Simulation summary

Pd3Zn2O8 in C2/m by PBEsol -> formation energy -0.74 eV per atom
Ag₄SnSb in P4/mmm by r2SCAN -> formation energy 0.10 eV per atom